{"compound": "wurtzite CdSe", "method": "vdW-DF2", "computed direct gap E_g^dir [eV]": 0.08, "lab value": "band gap 1.74 eV (hexagonal)"}